Computed values

| compound | space group | method | theoretical E_g [eV] |
|---|---|---|---|
| Cd3ZnTe3Se | Cm | PBEsol | 0.66 |